Hf2Si2O5N2 with an amorphous structure, one triplet O2 molecule, at one cell's bottleneck, in a ring of 2 Hf, 4 Si, 2 N and 4 O atoms, centred 1.84 Å from the nearest atom of the undisturbed glass, closest contact O to O 2.32 Å
functional: r²SCAN+rVV10
remark: a learned potential made the glass; the search can miss sites where the gas takes an electron or reacts; for the intact gas, which may also react with the glass
length of the jump through the saddle point: 4.0 Å
maximum displacement of any glass atom between the initial and final states of the hop: 0.5 Å
single-jump E_a from the less stable side (coarser settings): 0.85 eV
diffusion barrier of that individual hop from its more stable site, with coarser settings: 1.99 eV